Computed values

We ran HSE06 on a substitutional S impurity at the O site in monoclinic zirconium(IV) oxide (P2_1/c, monoclinic) (O site in a shell of 3 Zr, mean radius 2.09 Å, charge states 0 and -1 with net moments of 0 μB and 1 μB respectively) and found that its (0/-) CTL above the VBM is 5.11 eV and its (0/-) CTL below the CBM is 0.18 eV. When an interstitial C atom in α-aluminum(III) oxide (R-3c, rhombohedral) (M_tot = 1 μ_B at q = +1, M_tot = 0 μ_B at q = 0, metastable state at q = 0) is calculated with r2SCAN (remark: one charge is never the lowest (negative U); this method missed its lab check), the (+/0) CTL above the VBM is 3.50 eV and the (+/0) CTL below the CBM is 3.65 eV.